DFT results

compound & space group & system & functional & remark & result \\
\hline
MgO & Fm-3m & vacancy of O next to interstitial H, charge +1, atom: O with 6 Mg at 2.08 to 2.14 Å, 2.9 Å from the defect & HSE06 ΔSCF on r²SCAN geometries & such values missed their lab check; the H fills the vacancy & E$_{B}$(O 1s) − E$_{B}$(O 1s, perfect crystal) 0.45 eV \\
geminal-silanol-terminated α-quartz SiO$_{2}$(0001) (9.7 OH nm⁻²) & - & etch step (*O)2SiF2 + HCl(g) + H2O(g) → (*O)SiClF2 + *OH + H2O(g) (HCl breaking the Si-O back bond, with H2O as the proton's relay), 1.44 nm² cell & transition-state theory on r²SCAN+rVV10 & this method missed its lab check on barriers; a higher saddle may lie on the way; a proton is already shared or passed in the adsorbed state; the products lie above the transition state; the saddle covers only a later part of the step & log10 of the forward rate constant (s⁻¹) at 25 °C, starting from the adsorbed reactant -16.7; log10 of the forward rate constant (s⁻¹) at 250 °C, starting from the adsorbed reactant -4.4; log10 of the forward rate constant (s⁻¹) at 600 °C, starting from the adsorbed reactant 2.3 \\
crystalline Si$_{3}$Ge (P-4m2) with 7.5×10²⁰ cm⁻³ of Zn impurities at 6.25% Ge-site occupancy & - & ordered alloy, periodic array of neutral dopants, at the undoped r2SCAN lattice, no spin-orbit coupling & TASK on r²SCAN geometries & not checked against measurements & energy of the electron valley a fraction 0.33 from Γ toward Z, referenced to the CBM, undoped host 0.254 eV; shift on doping of the conduction valley located 0.33 of the way from Γ to Z relative to the conduction band minimum -0.023 eV \\
Al3Sc & Pm-3m & Ni on Al's site at the coherent twin boundary on (111), a mirror twin & PBEsol on rescaled r²SCAN geometries (VASP) & not checked against measurements & E$_{seg}$ at the site nearest the fault plane, negative for binding -0.153 eV \\
alpha-Al2O3 & R-3c & Zn on Al's site next to interstitial H, charge -1, spin 1/2, about C3 symmetry, nucleus: O with 3 Al at 1.81 to 1.91 Å and 1 Zn at 1.99 Å, 2.11 Å from the atom with the most spin, mean of 3 alike & r²SCAN on HSE06 geometries & this charge is never the stable one & ¹⁷O quadrupolar coupling constant C$_{Q}$ 1.99 MHz; spin-up minus spin-down electron count in the atom's Voronoi cell 0.058 electrons \\
gallium nitride & - & (As$_\text{N}$–B$_\text{Ga}$) defect complex, charge +1, Cs symmetry, local vibrational mode: the 2nd highest of 7 & r2SCAN meta-GGA & - & fraction of the mode's kinetic energy localized on the defect's B atom 0.55; KE(N)/KE(mode) for N at 1.58 Å from defect B (higher ratio of 2 such atoms) 0.14; mode kinetic energy fraction on N at 1.58 Å from the defect B atom (lower value of 2 such neighbors) 0.12; fraction of the mode's kinetic energy on one N atom 1.57 Å from the defect B atom 0.05; tilt of the defect B atom's oscillation direction away from the c-axis 30 degrees \\
intermetallic ScAl & Pm-3m, cubic & titanium diffusion by exchange with a vacancy, on Al's site, paired with a vacancy of Al & optB86b-vdW on r²SCAN geometries & the same calculation in r2SCAN missed its lab check; the whole cell distorts, so it may depend on the cell's size; an upper bound & activation energy of diffusion at a fixed vacancy concentration 2.73 eV \\
zirconium nitride & Fm-3m, cubic & Ta on Zr's site at the coherent twin boundary through the cations on (111) & PBEsol on r²SCAN geometries & not checked against measurements & E$_{seg}$ at the site nearest the fault plane, negative for binding -0.115 eV \\
amorphous Al$_{2}$O$_{3}$/amorphous InGaZn$_{4}$O$_{7}$ heterostructure & - & interstitial O (charge 0; 0.3 Å into the amorphous Al2O3 from the interface; nearest its centre are O at 0.0 Å, O at 1.5 Å and Al at 1.8 Å) in a stack & PBEsol on HSE06 geometries & atoms' shifts narrowly missed their lab check; one small model of the interface & defect-induced initial-state O 1s binding-energy shift for one atom 3.1 Å from the defect center (higher-valued of 2 site types at that distance) 0.05 eV; defect-induced initial-state In 3d CLS of a single atom at 3.1 Å from the centre of the defect 0.13 eV; defect-induced initial-state Al 2p CLS of a single atom at 3.1 Å from the centre of the defect -0.07 eV \\
the reaction Al(CH3)* + H* → Al* + CH4* on Al/Ru-terminated RuAl(110) & - & - & optB88-vdW//rev-vdW-DF2 & the same calculation in rev-vdW-DF2 missed its lab check & E$_{act}$ vs. separately adsorbed reactants 1.75 eV \\
diamond cubic Si & Fd-3m & Ba on Si's site, charge +1, 1 unpaired electron, Ba relaxed off the site, no free-carrier scattering, 1e20 defects/cm³, 300 K, relaxation-time approximation & r²SCAN + T-matrix and Boltzmann transport & this method missed its lab check on dopants that give free carriers; leaves out scattering by the defect's spin or reorientation; rough, as an atom is too loosely held to be harmonic & frequency up to which the spectral thermal conductivity integrates to 50% of κ$_{lat}$ 3.1 THz; phonon mean-free-path threshold below which 50% of heat conduction occurs 47 nm \\
Si–N bond cleavage in the silicon nitride cluster model Si(OH)F$_{2}$-NHSiH$_{3}$ by two HF molecules in aqueous solution & - & 3 further explicit waters, etchant at 1 mol/L, its parts already together, associative path & LC-ωPBE-D3(BJ)/SMD//B3LYP-D4 & this method missed its lab check & Gibbs free energy of association of the separated reactants into the reactant complex at 25 °C 29.0 kJ/mol; ΔG$_{TS1}$ referenced to the separate reactants (Si–F bond making and H transfer, T = 25 °C) 40.5 kJ/mol; Gibbs free energy of the first intermediate (adduct) relative to the separated reactants at 25 °C 16.2 kJ/mol; Gibbs free energy change from the isolated reactants to the second transition state (hydrogen transfer) at 25 °C 13.8 kJ/mol; relative free energy at 25 °C of the adduct formed as the second intermediate, with the sum of the isolated reactants set to zero -9.7 kJ/mol; relative Gibbs energy of the post-reaction complex (25 °C, separated reactants as zero) -59.2 kJ/mol \\
amorphous In-Zn oxide (In:Zn = 1:2) & - & In atom (with a share of the trapped electrons; neighbours O at 2.16, 2.20, 2.21 and 2.39 Å; nearest metal Zn at 2.83 Å; 1.82 Å from the defect) at an O vacancy with one H 2.4 Å away (charge -1; as H on metal; the missing O was bonded to 2 In and 2 Zn; the metals nearest to the vacant site are In at 1.8 Å, Zn at 2.2 Å, In at 2.4 Å, Zn at 2.4 Å and Zn at 3.5 Å) & r²SCAN ΔSCF & not checked against measurements; a learned potential made the glass; it may ionize in a larger cell; metals trap two of the electrons, and in HSE06 such forms are almost never as stable as charge +1; without the cell's charged background, about 0.2 eV higher per unit of positive charge & In 3d binding energy relative to the average for indium in the defect-free film -0.76 eV \\
non-crystalline In-Ga oxide of metal composition In:Ga = 1:5 & - & Ga atom (bonded to 4 O; 3.69 Å from the defect) at interstitial H (charge +1; as a hydroxyl; nearest metals Ga at 2.4 Å, Ga at 2.5 Å, In at 2.5 Å, Ga at 2.7 Å and Ga at 3.3 Å) & HSE06 on r²SCAN geometries & such values missed their lab check; a learned potential made the glass & ⁷¹Ga quadrupolar coupling constant C_Q 11.9 MHz \\
WSi2 & I4/mmm & cleavage on the (111) plane, C11b structure, cut between atomic planes 0.37 Å apart, with Si outermost on both sides & r²SCAN+rVV10 on r²SCAN geometries & not checked against measurements & ideal work of separation to form two surfaces relaxed with (1×1) periodicity 5.69 J m⁻²; sum of the unrelaxed surface energies of the two cleavage faces (γ$_{1}$ + γ$_{2}$) 6.29 J m⁻²; ideal cleavage strength (rigid separation, estimated at the opening where the r2SCAN stress peaks) 42.5 GPa \\
amorphous In-Ga-Zn-O (In:Ga:Zn = 5:1:3) & - & O atom (bonded to 2 In and 2 Zn; 2.99 Å from the defect) at an O vacancy holding one H (charge -1; as H on metal; the missing O was bonded to 4 In; nearest metals In at 1.8 Å, In at 1.9 Å, In at 2.1 Å, In at 2.8 Å and Ga at 3.7 Å) & HSE06 on r²SCAN geometries & such values missed their lab check; a learned potential made the glass; it may ionize in a larger cell; metals trap two of the electrons, and in HSE06 such forms are almost never as stable as charge +1 & ¹⁷O quadrupolar coupling constant C_Q 2.47 MHz \\
uncovered (111) face of Y$_{2}$O$_{3}$ in its bixbyite form & - & C atom (in C2H5S; bonded to 3 H and C) of reacted EtSH (split into C2H5S (on Y) and H (on O)), coverage 0.52 per nm² & HSE06 ΔSCF on r²SCAN+rVV10 geometries & its lab check passed, but had no case like this; other products may be lower & C 1s BE (vs. E$_{vac}$ of the adsorbate-free surface, one-point calibration to experiment) 289.80 eV \\
a single Pd adatom on Rh(110) & - & - & transition-state theory on PBEsol & the same calculation in r2SCAN+rVV10 missed its lab check on barriers & hopping rate per path in the second easiest direction at 25 °C 1.2e-12 s⁻¹; hopping rate per path in the second easiest direction at 100 °C 9e-08 s⁻¹; hopping rate per path in the second easiest direction at 250 °C 0.033 s⁻¹; hopping rate per path in the second easiest direction at 400 °C 39 s⁻¹ \\
(100)-oriented Si$_{0.5}$Ge$_{0.5}$ in the 2×1 dimer reconstruction with one chemisorbed Cl at every dimer atom & - & C atom (in CH3In; bonded to 3 H and In) of reacted InMe3 (split into CH3ClIn (with Cl from the slab, on Si) and C2H6 (with no bond to the surface)), coverage 0.82 per nm² & r²SCAN ΔSCF on r²SCAN+rVV10 geometries & not checked against measurements; one random arrangement of the alloy; other products may be lower & C 1s XPS chemical shift vs. gas-phase In(CH3)3 (C bonded to 3 H and In) -0.57 eV; initial-state part of the C 1s shift relative to C bonded to 3 H and In in gaseous InMe3 1.18 eV; final-state (screening) part of the C 1s shift relative to C bonded to 3 H and In in gaseous InMe3 -1.75 eV \\
amorphous In-Ga-Zn-O (In:Ga:Zn = 1:3:6) & - & Zn atom (bonded to 4 O; 3.68 Å from the defect) at an O vacancy (charge +2; the missing O was bonded to 1 Ga and 2 Zn; nearest metals Zn at 1.8 Å, Ga at 2.4 Å, Zn at 2.5 Å, Zn at 2.7 Å and Ga at 2.8 Å) & r2SCAN meta-GGA & such values missed their lab check; a learned potential made the glass; includes a lasting rearrangement of the glass & zinc-67 quadrupolar coupling C_Q 21.7 MHz; electric field gradient asymmetry parameter 0.57 \\
the aqueous cleavage of the Si-N bond of Si(NHSiH3)3-NH2 (a cluster model of silicon nitride) by H3PO4 with H3O⁺ & - & 3 further explicit waters, etchant at 1 mol/L, its parts already together, associative path & ωB97M-V/C-PCM//B3LYP-D4 & this method missed its lab check; the change with temperature is unreliable; ωB97M-V's Si-N barriers are far below those from measured etch rates & decadic logarithm of the Eyring–Polanyi rate per bond in s⁻¹ at 80 °C with the pre-formed etchant complex at 1 mol dm⁻³ 10.1; decadic logarithm of the Eyring–Polanyi rate per bond in s⁻¹ at 160 °C with the pre-formed etchant complex at 1 mol dm⁻³ 8.4 \\
non-crystalline In-Ga oxide of metal composition In:Ga = 2:1 & - & In atom (bonded to 6 O at 2.10 to 2.56 Å), defect-free, quenched sample 3 & r2SCAN meta-GGA & such values missed their lab check, which had only other elements; a learned potential made the glass & ¹¹⁵In NMR quadrupolar coupling parameter C_Q 92 MHz; electric field gradient asymmetry parameter 0.74 \\
water attack on cluster-modeled SiGe (SiF$_{3}$-Ge(GeH$_{3}$)$_{3}$) with Si-Ge bond rupture in aqueous solution & - & 3 further explicit waters, in pure water, associative path & LC-ωPBE-D3(BJ)/SMD//B3LYP-D4 & this method missed its lab check; in ωB97M-V/SMD it lies below a neighboring minimum, so is no barrier from that side & G$_{rel}$ of the 3rd TS (H transfer, T = 25 °C, zero at separated reactants) 62.0 kJ/mol \\
reactant-side complex (gas-phase protolysis, SiH$_{2}$I$_{2}$ + HN(CH$_{3}$)$_{2}$ → SiH$_{2}$IN(CH$_{3}$)$_{2}$ + HI) & - & singlet & PW6B95-D3(BJ)//ωB97X-D3(BJ) & not checked against measurements & H(298 K) − ΣH(free reactants, 298 K) -32.8 kJ/mol \\